Computed values

1. Ir(111), with a quarter layer of O in fcc hollows (2×2), surface Ir atom (bonded to O and 9 Ir, and to Cl of the adsorbate; 1.0 Å below the adsorbate-free surface's top heavy atom) beside reacted MoCl5 (split into Cl4Mo (on Ir and O) and Cl (on Ir)), coverage 0.98 per nm²: r²SCAN on r²SCAN+rVV10 geometries (remark: other products may be lower) Bader effective charge of iridium in the ground state 0.36 e, final-state Bader charge of Ir, including the core-hole charge 0.18 e